First-principles data

r²SCAN+SOC run on Cu2CdSiTe2Se2 in Fmm2, No. 42, holes (remark: The undoped crystal's own electrons and holes change the coefficient by 10 μV/K or more up to 10¹⁸ per cm³ at 600 K and up to 10¹⁹ at 900 K, and the second set's often at heavier doping and lower temperature too. Those values, of which some even have their sign reversed, hang on the gap, and on giving electrons and holes the same relaxation time. r2SCAN usually makes a gap too narrow. HSE06 gives these bands a gap of 1.08 eV) finished: peak thermoelectric power factor per relaxation time at 300 K = 16 ×10¹⁰ W/(m K² s), peak thermoelectric power factor per relaxation time at 600 K = 42 ×10¹⁰ W/(m K² s), peak thermoelectric power factor per relaxation time at 900 K = 65 ×10¹⁰ W/(m K² s)
HSE06+SOC run on glaserite-type K3Na(SeO4)2 in P-3m1, electrons finished: peak thermoelectric power factor per relaxation time at 300 K = 3.0 ×10¹⁰ W/(m K² s), peak thermoelectric power factor per relaxation time at 600 K = 8.3 ×10¹⁰ W/(m K² s), peak thermoelectric power factor per relaxation time at 900 K = 15 ×10¹⁰ W/(m K² s)
r²SCAN+SOC run on MgCdO2 in R-3m, No. 166, holes finished: peak thermoelectric power factor per relaxation time at 300 K = 83 ×10¹⁰ W/(m K² s), peak thermoelectric power factor per relaxation time at 600 K = 130 ×10¹⁰ W/(m K² s), peak thermoelectric power factor per relaxation time at 900 K = 160 ×10¹⁰ W/(m K² s)
HSE06+SOC run on calcium thiosilicate (Ca2SiS4) in Pnma, No. 62, electrons finished: peak thermoelectric power factor per relaxation time at 300 K = 8.7 ×10¹⁰ W/(m K² s), peak thermoelectric power factor per relaxation time at 600 K = 17 ×10¹⁰ W/(m K² s), peak thermoelectric power factor per relaxation time at 900 K = 26 ×10¹⁰ W/(m K² s)
hybrid DFT (HSE06) run on HoBi2O4Cl in P4/mmm, electrons finished: peak thermoelectric power factor per relaxation time at 300 K = 2.3 ×10¹⁰ W/(m K² s), peak thermoelectric power factor per relaxation time at 600 K = 6.4 ×10¹⁰ W/(m K² s), peak thermoelectric power factor per relaxation time at 900 K = 12 ×10¹⁰ W/(m K² s)
r²SCAN+SOC run on Sr3Zr2O7 in I4/mmm, No. 139, holes finished: peak thermoelectric power factor per relaxation time at 300 K = 9.6 ×10¹⁰ W/(m K² s), peak thermoelectric power factor per relaxation time at 600 K = 26 ×10¹⁰ W/(m K² s), peak thermoelectric power factor per relaxation time at 900 K = 36 ×10¹⁰ W/(m K² s)
r²SCAN+SOC run on α-zinc pyrovanadate in C2/c, No. 15, holes finished: peak thermoelectric power factor per relaxation time at 300 K = 11 ×10¹⁰ W/(m K² s), peak thermoelectric power factor per relaxation time at 600 K = 18 ×10¹⁰ W/(m K² s), peak thermoelectric power factor per relaxation time at 900 K = 19 ×10¹⁰ W/(m K² s)
r²SCAN+SOC run on AgZnAsS3 in Cc, No. 9, electrons finished: peak τ-scaled power factor σS²/τ at 300 K under the constraint abs(S) ≥ 100 μV K⁻¹ = 18 ×10¹⁰ W/(m K² s)